First-principles data

crystal  space group  system  functional  remark  CBM effective mass [m0]  experiment
Sc3GaAl2N6  Cm  +1.12% shear strain between [100] and [001]  PBEsol  -  1.05  -
SbSI  Pnma  uniaxial strain ε = +0.75% along [001]  PBE+D3(BJ)  -  0.33  -
marcasite FeS₂  Pnnm  uniaxial strain ε = +1.6% along [001]  r2SCAN  doubtful  0.98  -
ordered SnPtS₃.₅Se₀.₅  P3m1  -2.25% biaxial (0001) strain at constant perpendicular cell length  PBE+D3(BJ)  -  0.38  -
Ge2CO6  C2  +3% shear strain between [010] and [100]  PBEsol  -  0.52  -
AlN (aluminum nitride)  -  +1% (10-10) biaxial strain  PBEsol  -  0.29  -
PbZrO₃ (lead zirconium oxide)  Amm2  -  LDA  -  0.36  -
PAsO4  Pnma  -0.8% biaxial strain in the (001) plane  rev-vdW-DF2  doubtful  1.18  -
6H-SiC  -  +1% (0001) biaxial strain  PBEsol  -  0.49  unstrained SiC (6H, P63mc): electron mass 0.61 m_e
AlB₂N₃  C2/m  -  r2SCAN+rVV10  -  0.47  -
WSeTe  P-6m2  +1.5% (0001) biaxial strain  r2SCAN+D3(BJ)  -  0.42  -
Ga₂B₃N₃P₂  Cm  under an applied pressure of 10 GPa  GLLB-SC  -  0.45  -
Zn₃In₂O₆ (zinc indium oxide)  R3m  -  PBE  -  0.16  -
SbNbC2  -  sheet, +2.4% uniaxial strain in its plane, at right angles to a shortest lattice vector  GLLB-SC  -  0.27  -
delafossite CuInO₂  R-3m  -  PBE  -  0.50  -
GeSiP2  P3m1  -  optB88-vdW  doubtful  0.34  -
YScAlN₃ (yttrium scandium aluminum nitride)  Imm2  uniaxial strain ε = +2.4% along [001]  PBEsol  -  0.29  -
ordered W₀.₅Mo₀.₅O₃  P2₁/m  -  rev-vdW-DF2  -  0.51  -
In3Ga2AlP6  Cm  +0.75% biaxial strain in the (001) plane  LDA  -  0.11  -
ScBi2GaO6  R3  on the lattice of ScBi2AlO6  PBE  -  0.64  -
matlockite-type BaFCl  P4/nmm  -  rSCAN  -  0.55  -
Ba3Al2TiO8  Cm  -  WC  doubtful  3.66  -
HfZrTi2O8  C222  +3% uniaxial strain along [010]  mBJ  doubtful  1.19  -
ordered Sn₁.₅Si₁.₅N₄  R3  -  PBEsol  -  0.23  -